Calculated properties

When orthorhombic Ca3 Pb2 Pd6 Sn1 (Immm, orthorhombic) is calculated with r²SCAN, the formation enthalpy is -0.64 eV/atom.

We ran r²SCAN on orthorhombic N4 O2 Ti1 Zr3 (Amm2, orthorhombic) and found that its formation enthalpy is -2.29 eV/atom.

We ran LDA on monoclinic S6 W1 Zr2 (C2/m, monoclinic) and found that its formation enthalpy is -1.49 eV/atom.

We ran PET-MAD-S 1.6 (machine-learned potential) on Zn4S3Se (Pmm2) and found that its formation enthalpy is -0.98 eV/atom.

We ran LDA on cubic spinel cadmium indate and found that its formation enthalpy is -1.65 eV/atom.

When trigonal As2 H2 O6 Zr1 (P-3, trigonal) is calculated with r²SCAN (remark: doubtful: it includes the strain energy of another functional's geometry), the formation enthalpy is -1.65 eV/atom.

We ran PBEsol on tetragonal Br1 Hf1 I5 Rb2 (I4mm, tetragonal) and found that its formation enthalpy is -1.46 eV/atom.

When monoclinic Ag1 S2 Y1 (P2/m, monoclinic) is calculated with r2SCAN+D3(BJ), the formation enthalpy is -1.63 eV/atom.

When Sn2HfGeN4 (Cm) is calculated with SevenNet-0 (machine-learned potential), the formation enthalpy is -0.31 eV/atom.

When monoclinic magnesium metasilicate (C2/m, monoclinic) is calculated with AM05 (remark: doubtful: it includes the strain energy of another functional's geometry), the formation enthalpy is -2.73 eV/atom. In the lab, MgSiO3 (enstatite, Pbca) shows a formation enthalpy of -1550 kJ/mol, or -3.2129 eV/atom (298 K).

We ran r2SCAN+rVV10 on orthorhombic Bi1 Ni1 Se1 (Pmn2<sub>1</sub>, orthorhombic) and found that its formation enthalpy is -0.27 eV/atom.

When IrCu4Al5 (P4/m) is calculated with LDA, the formation enthalpy is -0.37 eV/atom.

When tetragonal Pd1 Pt1 Ti1 (P4/nmm, tetragonal) is calculated with r²SCAN, the formation enthalpy is -0.81 eV/atom.

When GeSiCSn (P-4m2) is calculated with PBEsol, the formation enthalpy is 0.50 eV/atom.

When La2ZnPtO6 (R-3) is calculated with PBEsol, the formation enthalpy is -2.27 eV/atom.

When tetragonal Ca5 O1 Se4 (I-4m2, tetragonal) is calculated with LDA, the formation enthalpy is -2.02 eV/atom.